[GW (G0W0@LDA)] cubic gallium mononitride: calculated electronic band gap = 3.06 eV; vs expt.: band gap = 3.28 eV (zincblende, 0 K)
[PBE0@PBE] disodium disilicate (P4/mmm): calculated electronic band gap = 3.71 eV